Computed values

Formula & Symmetry & Method & Remark & Result \\
\hline
Ti$_4$Gd$_2$O$_{11}$ & C2/c, monoclinic & r²SCAN shifted to the HSE06 gap & - & refractive index (589 nm, nearly ⊥ bc plane) 2.17; refractive index for 589 nm light polarised parallel to the b-axis 2.24; index of refraction at 589 nm for light polarized 6° from the c-axis 2.25 \\
C16H22N8O & C2 & r²SCAN+rVV10 & - & electron effective mass along the b axis 2.7 m_e; effective mass m$_n$* for electrons 6° away from the c axis 3.2 m_e; effective electron mass at 6° to the a* axis 4.5 m_e \\
SnCs$_2$Te$_2$Se & C2/m, monoclinic & r²SCAN+rVV10 & - & occupation n_5p per Cs atom 6.0; Cs 5p-band center vs. VBM (occupied states) -8.03 eV; occupation n_5s per Sn atom 1.3; Sn 5s-band center vs. VBM (occupied states) -7.50 eV; occupation n_5p per Sn atom 2.2; occupation n_5s per Te atom 1.8 \\
YTeBr & Pmmn & r²SCAN+rVV10 shifted to the HSE06 gap & - & refractive index n (λ → ∞) 2.39; ε$_{inf}$ 5.72; refractive index n (λ = 589 nm) 2.63; birefringence Δn at long wavelengths 0.311; optical birefringence at 589 nm 0.502; direct-transition absorption onset at α = 1 × 10⁴ cm⁻¹ 2.78 eV \\
AlTi$_6$Sb & Amm2, orthorhombic & DFT-r2SCAN & - & ρλ along the worst axis 65.1 ×10⁻¹⁶ Ω m² \\
GaIn$_4$Sr & Cmcm, orthorhombic & DFT-r2SCAN & - & Re(ε) at 633 nm -19; imaginary permittivity ε″ at 633 nm 25 \\
AuPtNi & I4mm, tetragonal & DFT-r2SCAN & - & magnitude of the Ni spin magnetic moment with spin-orbit coupling 0.92 Bohr magnetons; magnitude of the Pt spin magnetic moment with spin-orbit coupling 0.25 Bohr magnetons \\
SnCa$_5$Se$_6$ & C2/m, monoclinic & r²SCAN + SOC & - & magnitude of the valence-band spin splitting 0.00 meV; spin-splitting parameter α of the valence band 0.00 eV Å; spin-orbit-induced spin splitting in the conduction band 0.00 meV; spin-splitting coefficient α$_{CB}$ 0.00 eV Å \\
AlMn$_6$Ge & P4/mmm, tetragonal & DFT-r2SCAN & - & CIE 1976 lightness 77; a* value 0.00; CIELAB b* 5; chroma C* 5 \\
Ag$_5$Mg$_6$ & Immm, orthorhombic & DFT-r2SCAN & metallic, and in good metals electrons carry most of the heat & Pugh's ratio B/G 2.46; P-wave velocity V$_P$ 4.19 km/s; transverse sound velocity 2.15 km/s; mean acoustic wave velocity 2.41 km/s; Debye temp. 268 K; κ$_{min}$ 0.66 W/(m K) \\
Nb2W2Mo3 & C2/m & DFT-r2SCAN & - & average net Bader charge per Nb atom 0.58 e; average net Bader charge per W atom -0.33 e; average net Bader charge per Mo atom -0.16 e \\
C10H8Br2CdN2 & C2/c & r²SCAN+rVV10 shifted to the HSE06 gap & - & direct-transition absorption onset at α = 1 × 10⁴ cm⁻¹ 3.63 eV; calculated optical absorption onset relative to E$_g$ 0.08 eV; direct-transition absorption onset at α = 10 × 10⁴ cm⁻¹ 4.07 eV; α at 589 nm (direct transitions only) 0.00 per μm; limiting efficiency of a 0.5-micrometre-thick solar cell based on the direct absorption spectrum 0.6 % \\